Simulation summary

Crystal  Space group  Functional  Remark  Result
PrPaO4  C2/m  r2SCAN  4f levels left out  calculated band gap Eg 3.40 eV
Tc2MnPd3  P-62m  r2SCAN  -  average volume per atom 14.4 Å3/atom